DFT results

[HSE] ScInO₃ [P6₃/mmc, no. 194], same cell size and shape as ScGaO₃: calculated band gap = 4.29 eV
[HSEsol] WTaO₄ [P-42₁m, no. 113]: calculated band gap = 0.00 eV
[TPSS] CsCl-type LiAu [Pm-3m], +3% biaxial strain in the (111) plane: calculated band gap = 0.00 eV
[GGA-PBE] GeSi2O6 [C222], +2.4% biaxial strain in the (001) plane, other dimensions held: calculated band gap = 4.31 eV
[GW (G0W0 from LDA)] cubic BaSnO₃ [Pm-3m, no. 221]: calculated band gap = 2.25 eV [expt.: band gap = 3.1 eV (perovskite)]
[vdW-DF-C09] Cs₂ScAgCl₆ [P4/mmm, no. 123], P4/mmm ordering, 33% unlike pairs: calculated band gap = 0.00 eV
[HSE06@PBE] BaZrO₃ [I4/mcm, no. 140]: calculated band gap = 5.11 eV [expt.: BaZrO3 (cubic perovskite, Pm-3m): band gap = 5.3 eV]
[DFT-LDA] AgGaSeTe [P3m1, no. 156]: calculated band gap = 0.00 eV